{"formula": "otherwise uncovered (10-10) surface of AlN", "case": "reaction In(CH3)3(g) + NH2* → NH(In(CH3)2)* + CH4(g) (exchange with a surface group; the two bonds swap partners) at a surface Al atom, a neighbouring N bears H, 1.23 nm² cell", "xc": "RPBE//r²SCAN+rVV10", "remark": "not checked against measurements; other bonds change too; the reference surface relaxed to a lower form; the surface rearranged as it relaxed", "E_rxn (separated products vs. separated reactants) [eV]": -0.80, "reaction energy from separated reactants to adsorbed products, before desorption [eV]": -0.71, "desorption energy E_des (gaseous product) [eV]": -0.09}
{"formula": "clean Rh(111)", "case": "reaction aniline → NHPh* + H* (by N-H scission), 0.99 nm² cell", "xc": "r²SCAN+rVV10", "remark": "not checked against measurements; r2SCAN+rVV10's magnetism here may be an artefact", "energy change from isolated reactants to adsorbed products, surface annealed [eV]": -2.97}
{"formula": "stepped silicon (001)-(2×1) surface, rebonded SB edge structure, all other surface sites capped by H", "case": "reaction Cl* + H* → HCl(g) (recombinative desorption) at the two atoms of the upper terrace's last dimer (Si-Cl and Si-H), 4.73 nm² cell", "xc": "HSE06-D3(BJ)//r²SCAN+rVV10 with a CCSD(T) cluster correction", "remark": "not checked against measurements; a bare dimer is flat rather than buckled in some state", "reaction energy to the adsorbed products, before desorption [eV]": 2.67}
{"formula": "amorphous Ta2O5 with 4.7 OH/nm²", "case": "reaction Hf(NMe2)4 → Hf(NMe2)3* + NMe2* (Hf(NMe2)4 = tetrakis(dimethylamido)hafnium), 1.27 nm² cell", "xc": "ωB97M-V//r²SCAN+rVV10", "remark": "not checked against measurements; one patch of a glass that a learned potential made; the slab has a lower form", "final-state energy with products adsorbed, relative to reactants at infinite separation [eV]": -2.08}
{"formula": "reaction MoI4* + SiCl3* → MoI3* + SiCl3I* on the Si-terminated Mo3Si(110) surface", "xc": "RPBE//rev-vdW-DF2", "remark": "this method puts whole depositions too far uphill; an adsorbed state has a lower form, perhaps behind a barrier", "energy change of the surface reaction, each species adsorbed on its own [eV]": 0.40}
{"formula": "CHCHC* dissociation to CCHC* + H* at the (211) surface of iridium", "xc": "optB88-vdW//rev-vdW-DF2", "remark": "not checked against measurements", "energy change of the surface reaction, each species adsorbed on its own [eV]": 0.40}
{"formula": "amorphous HfO2 with 6.7 OH per nm²", "case": "reaction O-H* + PH2(tBu) → O-PH(tBu)* + H2 (PH2(tBu) = (tert-butyl)phosphine), 1.19 nm² cell", "xc": "HSE06-D3(BJ)//r²SCAN+rVV10", "remark": "not checked against measurements; one patch of a glass that a learned potential made; other bonds change too; the gaseous product is hardly bound there", "final-state energy with products adsorbed, relative to reactants at infinite separation [eV]": 0.56}
{"formula": "phosphosilicate glass with one P to eight Si (modelled as Si32P4O74)", "case": "reaction Si-O + H2O → Si-OH + H-O of one molecule with one Si-O bond, at one 1.62 Å bond picked for a low transition state, with the attacked Si bonded to 4 O, and the leaving O to 2 Si at an angle of 132° to the bond", "xc": "r²SCAN on r²SCAN+rVV10 geometries", "remark": "the same calculation in r2SCAN+rVV10 missed its lab check on reaction energies; the glass is a bond-switching model", "ΔEr with respect to the isolated gas molecule and the empty glass host (exothermic if < 0) [eV]": -0.24}
{"formula": "Cu2O(100) slab with 5.6 bridge-bonded OH per nm² (native Cu oxide model)", "case": "reaction O-H* + CoCp2 → O-Co(C5H5)* + CpH (CoCp2 = bis(cyclopentadienyl)cobalt), 1.43 nm² cell", "xc": "r²SCAN+rVV10", "remark": "not checked against measurements; its electronic state is in doubt", "reaction energy including product desorption, relative to the separated reactants [eV]": 0.34, "desorption energy E_des of the gas-phase product [eV]": 0.54}
{"formula": "the reaction CCHCCHCH(C)O* → CCHCCCH(C)O* + H* on Ru(10-15)", "xc": "RPBE//rev-vdW-DF2", "remark": "not checked against measurements", "energy change of the surface reaction, each species adsorbed on its own [eV]": 0.29}
{"formula": "CNH* → NH* + C* on Co/Si-terminated CoSi2(110)", "xc": "optB88-vdW//rev-vdW-DF2", "remark": "not checked against measurements", "energy change of the surface reaction, each species adsorbed on its own [eV]": -0.45}
{"formula": "Si0.5Ge0.5(100)-(2×1), with one H on each dimer atom", "case": "reaction Ge2H6 → GeH2(GeH3)* + H* (opening one of the surface's Si-Ge bonds), 1.22 nm² cell", "xc": "r²SCAN+rVV10", "remark": "not checked against measurements; one random arrangement of the alloy", "final-state energy with products adsorbed, relative to reactants at infinite separation [eV]": -0.52}
{"formula": "hydroxylated (-111) surface of monoclinic ZrO2, with 4.5 bridging OH groups per nm²", "case": "reaction O-H* + hexyne → O-(hexyne·H)* (hexyne = 3-hexyne), 1.33 nm² cell", "xc": "r²SCAN+rVV10", "remark": "not checked against measurements", "energy change from isolated reactants to adsorbed products, surface annealed [eV]": -1.25}
{"formula": "clean Cu(111)", "case": "reaction RuCp2 → C10H9Ru* + H* (by C-H scission; RuCp2 = bis(cyclopentadienyl)ruthenium) at a full inhibitor layer of butylphosphonic acid (bound by BuPO3H2 → PC4H10O3* + ½ H2; 5.4 per nm²), less one molecule per cell,, 1.48 nm² cell", "xc": "rev-vdW-DF2//r²SCAN+rVV10", "remark": "not checked against measurements; the inhibitors move aside, over an unknown barrier; the reference layer relaxed to a lower form", "final-state energy with products adsorbed, relative to reactants at infinite separation [eV]": 3.10}
{"formula": "CHCHC(CHC)CHC* + O* -> CCHC(CHC)CHC* + OH* on Ni (111)", "xc": "optB88-vdW//rev-vdW-DF2", "remark": "not checked against measurements", "energy change of the surface reaction, each species adsorbed on its own [eV]": 0.20}
{"formula": "the reaction cyclo[CH(SiI3)CHCHCHCH]* → cyclo[CH(SiI2)CHCHCHCH]* + I* on Ni-terminated δ-Ni2Si(100) (axes b < a < c)", "xc": "optB88-vdW//rev-vdW-DF2", "remark": "not checked against measurements", "energy change of the surface reaction, each species adsorbed on its own [eV]": -2.14}
{"formula": "clean Mo(110)", "case": "reaction [O]* + Mo(CO)6 → [O]Mo(CO)5* + CO at a full inhibitor layer of pivalic acid (bound by tBuCOOH → C5H9O* + O* + ½ H2; 2.6 per nm²), 1.54 nm² cell", "xc": "optB88-vdW//r²SCAN+rVV10", "remark": "not checked against measurements", "final-state energy with products adsorbed, relative to reactants at infinite separation [eV]": 0.84, "reaction energy including product desorption, relative to the separated reactants [eV]": 2.08}
{"formula": "surface reaction C2H6(a) → C2H5(a) + H(a) on the N termination of ε-TaN(10-11)", "xc": "r²SCAN+rVV10//rev-vdW-DF2", "remark": "not checked against measurements", "energy change of the surface reaction, each species adsorbed on its own [eV]": -1.09}
{"formula": "surface reaction AlI3(ads) + ScBr3(ads) → AlBrI3(ads) + ScBr2(ads) on Al/Sc-terminated Al3Sc(111)", "xc": "RPBE//rev-vdW-DF2", "remark": "this method puts whole depositions too far uphill", "energy change of the surface reaction, each species adsorbed on its own [eV]": 1.33}
{"formula": "adsorbed H2 + adsorbed F → adsorbed HF + adsorbed H over W(110)", "xc": "optB88-vdW//rev-vdW-DF2", "remark": "not checked against measurements", "energy change of the surface reaction, each species adsorbed on its own [eV]": 0.65}
{"formula": "reaction Al(N(CH3)2)* → Al* + N(CH3)2* on Al-terminated θ-CuAl2(001)", "xc": "rev-vdW-DF2", "remark": "this method puts whole depositions too far uphill", "energy change of the surface reaction, each species adsorbed on its own [eV]": -0.05}
{"formula": "the reaction H2O* → OH* + H* on Si-terminated TaSi2(10-12)", "xc": "rev-vdW-DF2", "remark": "not checked against measurements", "energy change of the surface reaction, each species adsorbed on its own [eV]": -1.04}
{"formula": "SiH2Br* dissociation to SiH2* and Br* on Mo/Si-terminated t-MoSi2(110)", "xc": "rev-vdW-DF2", "remark": "not checked against measurements", "energy change of the surface reaction, each species adsorbed on its own [eV]": -0.50}
{"formula": "Ir(CH2CHCH2)* -> Ir(CH2CHCH)* + H* on IrSi(011) with Si termination, in the b < a < c setting", "xc": "rev-vdW-DF2", "remark": "this method puts whole depositions too far uphill", "energy change of the surface reaction, each species adsorbed on its own [eV]": 0.52}
{"formula": "α-cristobalite SiO2(101) terminated by 4.9 non-geminal single silanol groups per nm²", "case": "reaction O-H* + O-HfCl3* → (O)2HfCl2* + HCl (later ligand exchange; following O-H* + HfCl4 → O-HfCl3* + HCl; the grafted Hf is bonded to one O and one OH of the surface), 1.63 nm² cell", "xc": "HSE06-D3(BJ)//r²SCAN+rVV10", "remark": "not checked against measurements", "overall reaction energy, products separated [eV]": 0.74, "reaction energy to the adsorbed products, before desorption [eV]": 0.55, "desorption energy E_des (gaseous product) [eV]": 0.19}
{"formula": "a-Si3N4 surface bearing 4.3 NH2 groups and 4.3 NH groups per nm²", "case": "reaction C6H5S* + H* → PhSH at a full inhibitor layer of benzenethiol (bound by PhSH + NH2* → C6H5S* + NH3; 3.4 per nm²), 1.16 nm² cell", "xc": "rev-vdW-DF2//r²SCAN+rVV10", "remark": "r2SCAN+rVV10 missed its lab check on layers' densities and losses; its edge-sharing tetrahedra may be unusually reactive; one patch of a glass that a learned potential made; the slab has a lower form", "reaction energy to the adsorbed products [eV]": 2.76, "reaction energy after desorption of the gaseous product [eV]": 3.56, "desorption energy E_des of the gas-phase product [eV]": 0.79}
{"formula": "Al(C2H5)3* dissociation into Al(C2H5)2* and C2H5* on the Al/Co-terminated CoAl(110) surface", "xc": "r²SCAN+rVV10//rev-vdW-DF2", "remark": "this method puts whole depositions too far uphill; the slab's lower magnetic state isn't used", "energy change of the surface reaction, each species adsorbed on its own [eV]": -0.84}
{"formula": "elementary step AlH2F* → AlHF* + H* at the Al/Ir-terminated (110) surface of IrAl", "xc": "rev-vdW-DF2", "remark": "this method puts whole depositions too far uphill; a bond is so stretched that an adsorbate may be little more than its pieces", "energy change of the surface reaction, each species adsorbed on its own [eV]": -0.25}
{"formula": "dissociation of adsorbed SiFN(CH3)2 into adsorbed N(CH3)2 and adsorbed SiF on the Ru/Si-terminated (110) surface of CsCl-type RuSi", "xc": "r²SCAN+rVV10//rev-vdW-DF2", "remark": "not checked against measurements", "energy change of the surface reaction, each species adsorbed on its own [eV]": 0.92}
{"formula": "the reaction HfCl3* → HfCl2* + Cl* on Si-terminated HfSi(210) (axes b < c < a)", "xc": "RPBE//rev-vdW-DF2", "remark": "this method puts whole depositions too far uphill", "energy change of the surface reaction, each species adsorbed on its own [eV]": 0.62}
{"formula": "the reaction CH3CHNCH3* → CH3CNCH3* + H* on Al-terminated RuAl(100)", "xc": "r²SCAN+rVV10//rev-vdW-DF2", "remark": "not checked against measurements", "energy change of the surface reaction, each species adsorbed on its own [eV]": 0.06}
{"formula": "the reaction SiIOC(CH3)(CHC(CH3)(O))* → acac* + SiI* on Si-terminated NiSi2(111)", "case": "acac: acetylacetonate", "xc": "r²SCAN+rVV10//rev-vdW-DF2", "remark": "not checked against measurements", "energy change of the surface reaction, each species adsorbed on its own [eV]": 0.74}